First-principles data

When rock-salt PbSe in Fm-3m (+2% biaxial strain in the (111) plane) is calculated with DFT-PBEsol, the lowest optical phonon at the zone centre (negative if imaginary) is 40.27 cm⁻¹.